Simulation summary

DFT-PBEsol gives the band of the Ge-H stretch of GeH bonded to three Si (one mode per cell) at the reacting site before the step Cl* + H* → HCl(g) (at an adatom and the nearest rest atom (Si-Cl and Ge-H)) on otherwise clean Si(111)-2×2 with adatoms (slab model with a cell area of 1.5 nm²) a wave number (harmonic) of 2015 cm-1. rev-vdW-DF2 gives the band of the Si-O stretch of O bonded to two Al and Si (one mode per cell) at the reacting site after the step O-H* + SiMe2(NMe2)2 → O-SiMe2(NMe2)* + HNMe2 on hydroxylated α-Al2O3(0001) slab bearing 15.3 bridging OH per square nanometer of surface (slab model with a cell area of 1.4 nm²) (remark: such values missed their lab check in r2SCAN+rVV10; the product may have lower forms) a wave number (harmonic) of 888 cm-1. DFT-PBEsol predicts that the band of the Si-O stretch of OH bonded to Si (2 modes per cell) at the reacting site after the step Ge-O-H* + Hf(NMe2)4 → Ge-O-Hf(NMe2)3* + HNMe2 (earlier: GeCl4 binds at O-H and loses Cl as HCl, then H2O replaces the grafted group's Cl with OH, releasing HCl (three times)) on α-cristobalite SiO2(101) surface with 4.9 single silanol groups per nm² (slab model with a cell area of 1.6 nm²) (remark: such values missed their lab check in r2SCAN+rVV10; the product may have lower forms) has a harmonic freq. (intensity-weighted avg.) of 934 cm-1. r²SCAN+rVV10 gives the band of the bend of NH bonded to three Al (the highest in wavenumber of 4 such; one mode per cell) at the reacting site before the step N-H* + N-Hf(NH2)3* → (N)2Hf(NH2)2* + NH3 (earlier: HfCl4 binds at N-H and loses Cl as HCl, then NH3 replaces the grafted group's Cl with NH2, releasing HCl (three times)) on AlN(10-10) passivated with one NH2 group on every outermost Al and one H atom on every outermost N (slab model with a cell area of 0.9 nm²) a wave number (harmonic) of 1064 cm-1 and a harmonic wavenumber with deuterium substituted for hydrogen of 810 cm-1. rev-vdW-DF2 gives the band of the bend of NH bonded to two Si (mixed with the antisymmetric Si-N stretch of NH bonded to two Si; one mode per cell) at the reacting site after the step O-H* + SiMe3(NMe2) → O-SiMe3* + HNMe2 on β-Si3N4(0001) with 6.0 OH and 6.0 NH per nm² (1.5 nm² cell) (remark: such values missed their lab check in r2SCAN+rVV10; the product may have lower forms) a wave number (harmonic) of 1155 cm-1. HSE06 at r²SCAN's lattice predicts that the complex formed by a substitutional Li impurity at the Ga site and a substitutional Mn impurity at the Ga site in wurtzite GaN (charge -2, Cs symmetry, local vibrational mode: the 2nd highest of 8, in a phonon gap) (remark: its lab check passed, but had no case like this) has a wave number within the harmonic approximation of 514 cm-1. r²SCAN+rVV10 gives the band of the bend of OH bonded to Hf (one mode per cell) at the reacting site before the step O-H* + AlEt3 → O-AlEt2* + C2H6 on hydroxylated m-HfO2(-111) with 2.3 terminal and 2.3 bridging OH groups per nm² (slab model with a cell area of 1.3 nm²) (remark: such values missed their lab check in r2SCAN+rVV10) a wave number (harmonic) of 691 cm-1. DFT-PBEsol predicts that the band of the bend of IrH bonded to 9 Ir (the higher in wavenumber of 2 such; one mode per cell) at the reacting site before the step Br* + H* → HBr (earlier: HBr dissociates at a bond to H) on bare Ir(111) (1.0 nm² cell) (remark: such values missed their lab check in r2SCAN+rVV10) has a wave number (harmonic) of 423 cm-1. rev-vdW-DF2 predicts that the band of the antisymmetric C-H stretch of CH3 bonded to C (2 modes per cell) at the reacting site after the step Pt(MeCp)Me3 → Pt(MeCp)Me2* + Me* on (2×2)-O/Ru(0001), 0.25 ML in hcp hollow sites (slab model with a cell area of 1.0 nm²) (remark: such values missed their lab check in r2SCAN+rVV10; the product may have lower forms) has a harmonic freq. (intensity-weighted avg.) of 3018 cm-1. r²SCAN+rVV10 predicts that the band of the symmetric Si-C stretch of CH3 bonded to Si (one mode per cell) at the reacting site after the step O-H* + SiMe3(NMe2) → O-SiMe3* + HNMe2 on InGaZnO4 (amorphous, surface OH: 6.9 nm⁻²) (slab model with a cell area of 1.2 nm²) (remark: such values missed their lab check in r2SCAN+rVV10; one small patch, and a learned potential made the glass; the product may have lower forms) has a wave number (harmonic) of 632 cm-1. DFT-PBEsol gives the band of the skeletal bend at CH bonded to two C and two Mo (mixed with the skeletal bend at CH bonded to two C and Mo; the lower in wavenumber of 2 such; one mode per cell) at the reacting site after the step C5H5* → C5H4* + H* (earlier: Cp is adsorbed alone) on uncovered (110) face of molybdenum (slab model with a cell area of 1.1 nm²) (remark: such values missed their lab check in r2SCAN+rVV10; the product may have lower forms) a wave number (harmonic) of 569 cm-1. HSE06 at r²SCAN's lattice predicts that the complex formed by a substitutional Ge impurity at the Y site and a substitutional Si impurity at the Y site in C-type Y2O3 (charge 0, C1 symmetry, local vibrational mode: the 2nd highest of 4, mainly a stretch of O-Si) (remark: its lab check passed, but had no case like this) has a wave number within the harmonic approximation of 794 cm-1.